* Ti4Ga5Sn(110) surface (P4/m, No. 83), 9.0 Å thick: HSEsol electronic density of states near the Fermi level (within about 0.2 eV) 0.403 states/eV per atom
* Fe6Ge2P(10-10) surface (P-62m, No. 189), 5.5 Å thick: r2SCAN electronic density of states near the Fermi level (within about 0.2 eV) 0.626 states/eV per atom, spin polarization around the Fermi energy -31.88 %, largest single-site spin moment (m_max) 2.957 Bohr magnetons
* Sr3Cu2Ge3(010) surface (Cmcm, No. 63), 11.4 Å thick: WC electronic density of states near the Fermi level (within about 0.2 eV) 0.726 states/eV per atom
* RhPtPd4, (001)-oriented film, approximately 13 Å thick, indexed in the unit cell of the ordered structure: PBEsol electronic density of states near the Fermi level (within about 0.2 eV) 2.187 states/eV per atom
* NiAu, (001) film, about 14 Å thick: MS0 electronic density of states near the Fermi level (within about 0.2 eV) 0.547 states/eV per atom, spin polarization around the Fermi energy -41.87 %, largest single-site spin moment (m_max) 0.855 Bohr magnetons
* Co2PtNi2, (001)-oriented film, thickness ≈ 8 Å, indexed as {110} in the underlying tetragonal cell, Fe substituted for the outermost Co: HSE06 electronic density of states near the Fermi level (within about 0.2 eV) 0.217 states/eV per atom, spin polarization around the Fermi energy 5.93 %, largest single-site spin moment (m_max) 3.464 Bohr magnetons
* Sr6GeN2(110) surface (C2/m, No. 12), 9.5 Å thick: HSE06 electronic density of states near the Fermi level (within about 0.2 eV) 0.507 states/eV per atom
* ditungsten trinitride (P63/mmc, No. 194), 2D sheet, layer number N = 1: HSE06+D3(BJ) electronic density of states near the Fermi level (within about 0.2 eV) 0.283 states/eV per atom